Calculated properties

clean NiSi(010) surface (indexed in Pnma with b as the shortest axis), surface Si atom (bonded to 4 Ni and Si, and to Sn of the adsorbate; level with the adsorbate-free surface's top heavy atom) beside intact adsorbed SnCl4, surface coverage 0.89 nm⁻² / r2SCAN+rVV10 (remark: the thin slab distorts; the surface is metastable, as it has a lower form; partly dissociated, with a bond stretched by over 18%; at best metastable, as a reacted form is lower) / shortest Si–Ni bond 2.24 Å / maximum Si–Ni bond length 2.38 Å / r(Si-Si) 2.45 Å / d(Si–Sn_ads) 2.74 Å